Simulation summary

crystal  space group  system  functional  remark  result
Y$_{5}$W$_{2}$S$_{12}$  C2/m, no. 12  -  PBEsol  -  volume 22.0 Å³/atom
Y$_{3}$Sc$_{2}$In$_{2}$N$_{7}$  R3m, no. 160  $\mathrm{Ca_{Y}}$ center (site 1 of 3), 1/9 substitution  r²SCAN  -  lattice constant a 3.356 Å; lattice constant c 56.44 Å; mean distance from the doped site to its 6 nearest neighbours 2.454 Å; change in volume per atom -0.010 %
Ni3Bi2Te2  C2/m  -  PBEsol  without LO-TO splitting  top optical phonon 199 cm-1
CaHSBr  P6$_{3}$mc, no. 186  $\mathrm{Se_{Br}}$ center, 1/18 substitution  LDA  -  net spin moment of the cell 1 μB; largest spin moment on one atom 0.829 μB
NiAu$_{2}$Zn$_{2}$  C2/m, no. 12  -  r²SCAN  -  energy of formation -0.13 eV/atom
YClBr$_{2}$  C2/m, no. 12  2D slab, 1 ML  rVV10  -  energy of formation -2.23 eV/atom
Ba$_{2}$VS$_{4}$  I4/mmm, no. 139  (001) surface plane, 15.6 Å thick film  HSE06  doubtful: the cells may be in different spin or electronic states, so their differences needn't come from the stated change  density of states within about 0.2 eV of the Fermi level 0.089 states/eV per atom; spin polarisation near the Fermi level 68.85 %; largest spin moment on one atom 1.098 μB
SrZrGe$_{2}$O$_{7}$  C2, no. 5  $\mathrm{Cl_{O}}$ center (site 3 of 4), 1/21 substitution  PBEsol  -  net spin moment of the cell 1 μB; largest spin moment on one atom 0.147 μB
KIrS$_{2}$  P-3m1, no. 164  (11-20) surface plane, 14.7 Å thick film  HSE12+SOC  -  ionization energy 4.00 eV
Au$_{5}$AgZn$_{4}$  P4/mmm, no. 123  $\mathrm{Mg_{Zn}}$ center (8-fold site), 1/16 substitution  vdW-DF2  doubtful: it includes the strain energy of another functional's geometry  substitution energy -1.39 eV
MgBi4O8  P-1  -  r²SCAN  -  lattice constant a 6.262 Å; lattice constant b 6.269 Å; lattice constant c 6.453 Å
FrHClBr  Pm, no. 6  neutral $\mathrm{v_{Fr}}$ center, 32 atoms per supercell  N12  -  net spin moment of the cell 1 μB; largest spin moment on one atom 0.143 μB